DFT results

Task: estimate the rev-vdW-DF2 result for W2MoS3Se3 (Cm) (remark: doubtful).
Answer: conduction-band effective mass 0.60 m0

Q: What does PBE+D2 give for ZrSiO4 (zirconium silicate) (F-43m) (remark: doubtful: it includes the strain energy of another functional's geometry)?
A: The formation energy from the elements is -2.96 eV atom⁻¹.
In experiments on ZrSiO4 (zircon, I41/amd), the formation enthalpy is -2033.4 kJ/mol (298 K).

Q: What does DFT (PBEsol) give for the (010) surface of HfTiSe4 (Pc) (19.4 Å film)?
A: The E_vac − E_CBM is 5.44 eV.

Task: estimate the DFT (PBEsol) result for MnCo2(0001) surface (P-3m1) (5.9 Å thick film) (remark: doubtful).
Answer: electronic density of states near the Fermi level (within about 0.2 eV) 1.548 states/eV per atom

Task: estimate the r2SCAN meta-GGA result for LaSnPb2 (P4/mmm) (remark: doubtful: it includes the strain energy of another functional's geometry).
Answer: formation energy from the elements -0.56 eV atom⁻¹

Q: What does PBE+D3(BJ) give for substitutional Si on the B site (Si(B)) (site 4 of 4) in ScB3N4 (Imm2) (8.33% Si-doped) (remark: doubtful)?
A: The cell spin magnetic moment is 0.206 Bohr magnetons and the maximum site-projected spin moment is 0.056 Bohr magnetons.

Q: What does r2SCAN meta-GGA give for a neutral O vacancy (V(O)) (site 1 of 2) in trirutile magnesium antimonate (supercell size: 36 atoms, reference: pure elements)?
A: The ΔEf is 4.12 eV.

Task: estimate the PET-MAD-S 1.6+D3(BJ) (machine-learned potential) result for Mg3Cd3TeS5 (P31m).
Answer: atomic volume 25.0 A^3/atom

Q: What does SevenNet-0 (machine-learned potential) give for CsRbLiInCl6 (R3m)?
A: The formation energy from the elements is -1.72 eV atom⁻¹.

Q: What does PET-OMat-S+D3(BJ) (machine-learned potential) give for AlIn3Ga2As6 (P1)?
A: The polycrystalline longitudinal sound velocity is 4.399 km s⁻¹, the speed of sound (shear waves, polycrystal) is 2.395 km s⁻¹ and the ΘD (elastic) is 270.0 K.

Task: estimate the DFT (PBE) result for HgZn3S2Se2 (Cm) (remark: doubtful).
Answer: total (electronic + ionic) dielectric constant 13.5

Task: estimate the DFT (PBE) result for the (111) face of Nb (niobium) (Im-3m) (17.9 Å thick film).
Answer: work function Φ 4.01 eV
In experiments on it, the work function is 4.36 eV (bcc, single crystal, (111) face).